Computed values

Task: estimate the SCAN+rVV10 result for BaBiO6PbTa (#8).
Answer: cell volume per atom 15 Å3/atom

Q: What does PBEsol give for Rb2CdThSe4 (P2/m)?
A: The directionally averaged hole effective mass (harmonic mean) is 0.625 m₀, the Voigt–Reuss–Hill shear modulus is 14.70 GPa, the Young's modulus (Voigt–Reuss–Hill average) is 38.69 GPa, the Poisson's ratio (Voigt–Reuss–Hill average) is 0.316 and the longitudinal sound velocity v_l (polycrystalline) is 3.107 km/s.

Task: estimate the r2SCAN+rVV10 result for Mo3S2Se2Te2 (P3m1).
Answer: cell volume per atom 21 Å3/atom

Q: What does LDA give for ordered CaZn2S2.5Se0.5 (#156)?
A: The electron effective mass m* is 0.17 m₀.

Task: estimate the MGGAC result for GeHfO8Zr2 (#35).
Answer: calculated band gap E_g 3.2 eV

Task: estimate the HSE06 result for AgBaPdSr (#38) (remark: without LO-TO splitting).
Answer: highest optical phonon frequency at Γ 120 cm-1

Task: estimate the PET-MAD-S 1.6 (machine-learned potential) result for InO4W (#65) (+3% biaxial strain in the (001) plane, other dimensions held) (remark: without LO-TO splitting).
Answer: highest optical phonon frequency at Γ 767 cm-1

Q: What does rVV10 give for C2F6S (P21/m)?
A: The calculated direct band gap is 3.987 eV.

Q: What does r²SCAN give for AlBiGa4P2Sb2 (#8)?
A: The formation energy from the elements is -0.3 eV atom⁻¹.

Q: What does HSE06 give for AgAsCdS4 (#82) (on the lattice of AgZnAsS4)?
A: The calculated band gap E_g is 2.6 eV.

Q: What does LDA give for BaPbTe2 (R3m)?
A: The calculated direct band gap is 1.212 eV.

Q: What does SevenNet-0 (machine-learned potential) give for Mo2SnTi (#40)?
A: The formation energy from the elements is -0.3 eV atom⁻¹.

Task: estimate the HISS result for Co2SiSn2 (#164) (remark: without LO-TO splitting).
Answer: highest optical phonon frequency at Γ 367 cm-1

Task: estimate the PET-MAD-S 1.6+D3(BJ) (machine-learned potential) result for ordered Mg0.5Zn0.5SiP2 (#82).
Answer: bulk modulus B_0 82 GPa

Q: What does SevenNet-l3i5 (machine-learned potential) give for Al4Rh5W (#123)?
A: The cell volume per atom is 14 Å3/atom.

Q: What does PET-MAD-S 1.6 (machine-learned potential) give for HfTi2Mg (P4/mmm)?
A: The formation energy from the elements is 0.2 eV atom⁻¹.